| compound | symmetry | system | functional | remark | result |
|---|---|---|---|---|---|
| LaGe2TaO8 | I-4 | Ba substituting for La, 1 in 4 | HISS | - | net spin magnetic moment per cell 1 μB; max. atomic spin moment m_s 0.240 μB |
| In3Ga2Al3As8 | Cm | - | r2SCAN+D3(BJ)-ATM | - | calculated widest DOS gap near the Fermi level E_F 0.965 eV; calculated highest occupied to lowest unoccupied eigenvalue gap 0.965 eV |
| Ti4VPd3(110) surface | P4/mmm | thickness t = 8.1 Å | LDA | - | work function φ 3.95 eV |
| SrMg2In9 | P4/mmm | neutral Sr-on-Mg antisite, 24-atom cell | LDA | - | electronic density of states near the Fermi level (within about 0.4 eV) 0.457 states/eV per atom |
| Ti4C2PSe | P-6m2 | neutral V(Ti) defect (site 1 of 2), 32 atoms per supercell | r2SCAN | - | average outward relaxation of the first-neighbor shell around the defect 0.109 angstrom; displacement d_max of the most displaced host atom 0.110 angstrom |
| AuCu5(10-10) surface | P-62m | thickness t = 15.6 Å | HSE06 | doubtful: it includes the strain energy of another functional's geometry | specific surface energy 1.35 J/m^2 |
| beta-zinc orthoarsenite | - | - | TM | doubtful: it includes the strain energy of another functional's geometry | formation energy -1.37 eV per atom |
| AgCrTe2(10-10) surface | R-3m | thickness t = 3.4 Å | HSE06 | doubtful | work function φ 5.15 eV |
| In8SeS3 | Cm | - | HSEsol | - | electronic density of states near the Fermi level (within about 0.4 eV) 0.194 states/eV per atom; excess enthalpy over a mechanical mixture of Cmcm In2Se and Cmcm In2S 2.967 meV atom⁻¹ |
| BaMg5Pt2(100) surface | Immm | thickness t = 10.8 Å | GAM | doubtful | electronic density of states near the Fermi level (within about 0.2 eV) 0.454 states/eV per atom |
| Ba2Au5Sb2As | P-4m2 | - | r2SCAN | - | mass density 10.01 g/cm³; avg. NN distance r_NN 2.897 angstrom; cell length a 5.156 angstrom; c-axis length 9.851 angstrom; average distance from As to its 4 nearest neighbors 2.798 angstrom; average distance from Sb to its 4 nearest neighbors 2.772 angstrom |
| CaZn(11-20) surface | R-3m | thickness t = 10.9 Å | HSEsol | doubtful: it includes the strain energy of another functional's geometry | specific surface energy 0.81 J/m^2 |